DFT results

| crystal | space group | method | result |
|---|---|---|---|
| K2NiF4-type Ca$_2$GeO$_4$ | I4/mmm, No. 139 | DFT-r2SCAN | first-order pressure coefficient of the electronic gap 68.3 meV/GPa; theoretical derivative of the band gap with respect to ln V -10.5 eV; theoretical dE_g^dir/d ln V -10.5 eV; bulk modulus of elasticity 155 GPa |
| SbAs$_2$Se$_6$ | C2/c, No. 15 | r2SCAN+rVV10 | number of electrons in occupied 5s states per Sb atom 1.8; centroid of the occupied Sb 5s PDOS (E$_F$ = 0) -9.15 eV; number of electrons in occupied 5p states per Sb atom 2.5; number of electrons in occupied 4s states per As atom 1.9; centroid of the occupied As 4s PDOS (E$_F$ = 0) -10.56 eV; number of electrons in occupied 4p states per As atom 2.8 |
| K$_2$Np$_3$O$_{14}$Se$_2$ | P$\bar{1}$, No. 2 | DFT-HSE06 | theoretical min. direct gap 3.37 eV |
| BaSeO$_4$ | I4$_1$/a, No. 88 | DFT-r2SCAN | first-order pressure coefficient of the electronic gap 53.9 meV/GPa; theoretical derivative of the band gap with respect to ln V -3.58 eV; theoretical dE_g^dir/d ln V -3.56 eV; bulk modulus of elasticity 66.4 GPa |
| SnSe2 | R-3m | r2SCAN+rVV10 | number of electrons in occupied 5s states per Sn atom 1.3; occupied Sn 5s band center relative to the valence band maximum -7.43 eV; number of electrons in occupied 5p states per Sn atom 2.1; number of electrons in occupied 4p states per Se atom 4.4; occupied Se 4p band center relative to the valence band maximum -1.97 eV |
| HfCr$_2$MgS$_6$ | R3, No. 146 | DFT-r2SCAN | distance between the nearest chromium and sulfur atoms 2.41 Å; distance between the nearest hafnium and sulfur atoms 2.50 Å; distance between the nearest magnesium and sulfur atoms 2.50 Å |
| InAu$_3$Ba$_2$ | Fmmm, No. 69 | DFT-r2SCAN | Fermi-level DOS including spin-orbit effects 0.64 per eV per atom |
| V$_3$Fe$_2$O$_8$ | Cmc2$_1$, No. 36 | r2SCAN+U | volume 10.6 Å^3/atom |
| NiZr$_4$Si$_4$ | C2/m, No. 12 | DFT-r2SCAN | compression modulus 157 GPa |
| La$_5$SbSe$_4$ | I4/mmm, No. 139 | r2SCAN+rVV10 | number of electrons in occupied 5d states per La atom 2.1; number of electrons in occupied 4f states per La atom 0.2; centroid of the occupied La 4f PDOS (E$_F$ = 0) -2.16 eV; number of electrons in occupied 5s states per Sb atom 1.4; centroid of the occupied Sb 5s PDOS (E$_F$ = 0) -9.33 eV; number of electrons in occupied 5p states per Sb atom 3.6 |
| CdTlK$_2$F$_5$ | Immm, No. 71 | DFT-r2SCAN | a-axis hole effective mass 0.67 m_0; hole effective mass along the b axis 16 m_0 |
| PtSbAs | P2$_1$/c, No. 14 | DFT-r2SCAN | Im ε$_{inter}$ at ħω = 3 eV 25; Im ε$_{inter}$ at ħω = 5 eV 9.4 |